## amorphous InGaZnO4, Zn atom (bonded to 5 O; to 4 O without the defect; 3.78 Å from the defect) at interstitial H (charge -1; as a hydroxyl; nearest metals Zn at 2.3 Å, Ga at 2.4 Å, Zn at 2.6 Å, Ga at 2.7 Å and Zn at 2.7 Å)
LAK on r2SCAN geometries results
remark: such values missed their lab check; a learned potential made the glass; the structure isn't a minimum in HSE06; it may ionize in a larger cell; metals trap two of the electrons, and in HSE06 such forms are almost never as stable as charge +1; includes a lasting rearrangement of the glass
⁶⁷Zn NQCC (C_Q): -20.9 MHz